Computed values

Formula & Symmetry & Functional & Bulk modulus K [GPa] \\
\hline
trigonal CdSb2O6 & P-31m, #162 & r2SCAN & 128 \\
AlB2-type NbB2 & P6/mmm, #191 & PBEsol & 303 \\
GdMg2Sn & P4/mmm & r2SCAN & 54 \\
trigonal NaBiGeTe3 & P3m1, #156 & r2SCAN+rVV10 & 36 \\
hexagonal SmRh2Zn3 intermetallic & P6/mmm, #191 & r2SCAN+rVV10 & 133 \\
tetragonal Zr2ZnIn3 intermetallic & I41md, #109 & r2SCAN & 96 \\
rhombohedral Sc5SbSe4 & R-3m, #166 & r2SCAN & 83 \\
Ba5In4Bi5 & P4nc & r2SCAN & 32 \\